{"formula": "MgHfH4", "sg": "R-3m", "xc": "DFT-PBEsol", "phonon-limited resistivity along the most conductive direction at 300 K, including spin-orbit coupling [μΩ·cm]": 11.07, "ratio of the largest to the smallest principal resistivity with spin-orbit coupling (SOC)": 506.71, "Ziman electron-phonon resistivity at 77 K with SOC [μΩ·cm]": 2.54, "relative temperature coefficient of the electron-phonon resistivity, d(ln ρ)/dT, at 300 K with spin-orbit coupling (SOC) [% per K]": 0.416, "τ_Drude (300 K, SOC) [fs]": 21.5, "plasma frequency (PBEsol+SOC) [eV]": 3.71}
{"formula": "LiCu12Al16", "sg": "I-43m", "xc": "DFT-r2SCAN", "mass per unit volume [g/cm3]": 5.05, "energy relative to competing phases [meV/atom]": 96, "cohesion energy [eV atom⁻¹]": 3.79, "total density of states (TDOS) at E_F [per eV per atom]": 0.28}
{"formula": "YAB (YAB)", "xc": "r2SCAN+rVV10", "K_0 [GPa]": 209}
{"formula": "NbMo4N3", "sg": "C2/m", "xc": "DFT (LDA)", "formation enthalpy [eV atom⁻¹]": -0.73}